Computed values

the study of adsorption in HSE06 (starting from r2SCAN+rVV10's structures) gives the (111) inverse perovskite InLa₃O surface a DFT-HSE06 adsorption energy of atomic oxygen of -3.52 eV. the study of adsorption in HSE06 (starting from r2SCAN's structures) predicts that the (101̄0) hafnium(III) nitride surface [P6₃/mmc] has a DFT-HSE06 adsorption energy of atomic oxygen of -2.523 eV. the study of adsorption in HSE06 (starting from r2SCAN's structures) predicts that the (101̄) VNb₂C₂ surface [C2/c] has a DFT-HSE06 adsorption energy of atomic oxygen of -2.123 eV. the study of adsorption in HSE06 (starting from r2SCAN's structures) predicts that the (001) surface of Cu2MgSnS4 [I-42m] has a DFT-HSE06 adsorption energy of atomic oxygen of 2.13 eV, a DFT-HSE06 adsorption energy of atomic sulfur of 1.37 eV and an E_ads(O) − E_ads(S) (HSE06) of 0.76 eV. the study of adsorption in HSE06 (starting from r2SCAN's structures) predicts that the (0001) AlNb₂C MAX phase surface [P6₃/mmc] has a DFT-HSE06 adsorption energy of atomic oxygen of -2.698 eV. the study of adsorption in HSE06 (starting from r2SCAN+rVV10's structures) predicts that the (120) Zn₅Te₄Se surface [I4̄] has a DFT-HSE06 adsorption energy of atomic oxygen of 2.06 eV, a DFT-HSE06 adsorption energy of atomic sulfur of 0.73 eV and an E_ads(O) − E_ads(S) (HSE06) of 1.333 eV. the study of adsorption in HSE06 (starting from r2SCAN+rVV10's structures) predicts that the (102) In₄As₃P surface [I4̄2m] has a DFT-HSE06 adsorption energy of atomic oxygen of 1.06 eV, a DFT-HSE06 adsorption energy of atomic sulfur of 0.35 eV and an E_ads(O) − E_ads(S) (HSE06) of 0.71 eV. the study of adsorption in HSE06 (starting from r2SCAN's structures) gives the (112) CuAu-ordered Ga₂AsP surface a DFT-HSE06 adsorption energy of atomic oxygen of 0.87 eV, a DFT-HSE06 adsorption energy of atomic sulfur of 0.27 eV and an E_ads(O) − E_ads(S) (HSE06) of 0.60 eV. the study of adsorption in HSE06 (starting from r2SCAN+rVV10's structures) predicts that the (001) Cu₃SbTe₄ surface [I4̄2m] has a DFT-HSE06 adsorption energy of atomic oxygen of 1.98 eV, a DFT-HSE06 adsorption energy of atomic sulfur of 1.13 eV and an E_ads(O) − E_ads(S) (HSE06) of 0.853 eV. the study of adsorption in HSE06 (starting from r2SCAN's structures) gives the (210) tetragonal barium metatitanate surface [P4mm] a DFT-HSE06 adsorption energy of atomic oxygen of 2.88 eV. the study of adsorption in HSE06 (starting from r2SCAN's structures) predicts that the (010) V₃C surface [Cmcm] has a DFT-HSE06 adsorption energy of atomic oxygen of -3.154 eV. the study of adsorption in HSE06 (starting from r2SCAN+rVV10's structures) predicts that the (110) rock-salt lead polonide surface has a DFT-HSE06 adsorption energy of atomic oxygen of 2.12 eV, a DFT-HSE06 adsorption energy of atomic sulfur of 0.86 eV and an E_ads(O) − E_ads(S) (HSE06) of 1.25 eV. the study of adsorption in HSE06 (starting from r2SCAN+rVV10's structures) gives the (100) stannous telluride surface [Pnma] a DFT-HSE06 adsorption energy of atomic oxygen of 1.93 eV, a DFT-HSE06 adsorption energy of atomic sulfur of 1.06 eV and an E_ads(O) − E_ads(S) (HSE06) of 0.87 eV. the study of adsorption in HSE06 (starting from r2SCAN's structures) gives the (102̄) InIrBa₃ surface [P2₁/c] a DFT-HSE06 adsorption energy of atomic oxygen of -1.94 eV, a DFT-HSE06 adsorption energy of atomic carbon of 2.42 eV and an E_ads(C) − E_ads(O) (HSE06) of 4.357 eV. the study of adsorption in HSE06 (starting from r2SCAN's structures) predicts that the (112) Cr₃B₄ surface [Immm] has a DFT-HSE06 adsorption energy of atomic oxygen of -1.64 eV, a DFT-HSE06 adsorption energy of atomic nitrogen of -1.61 eV and an E_ads(N) − E_ads(O) (HSE06) of 0.031 eV. the study of adsorption in HSE06 (starting from r2SCAN+rVV10's structures) predicts that the (100) ZnMg₃Te₄ surface [P4̄3m] has a DFT-HSE06 adsorption energy of atomic oxygen of 0.90 eV, a DFT-HSE06 adsorption energy of atomic sulfur of 0.31 eV and an E_ads(O) − E_ads(S) (HSE06) of 0.59 eV. the study of adsorption in HSE06 (starting from r2SCAN+rVV10's structures) gives the (010) Zn₃HgTe₄ surface [Pmn2₁] a DFT-HSE06 adsorption energy of atomic oxygen of 2.14 eV, a DFT-HSE06 adsorption energy of atomic sulfur of 0.67 eV and an E_ads(O) − E_ads(S) (HSE06) of 1.47 eV. the study of adsorption in HSE06 (starting from r2SCAN+rVV10's structures) predicts that the (001) CuLaBaTe₃ surface [Pnma] has a DFT-HSE06 adsorption energy of atomic oxygen of 1.55 eV, a DFT-HSE06 adsorption energy of atomic sulfur of 0.20 eV and an E_ads(O) − E_ads(S) (HSE06) of 1.35 eV.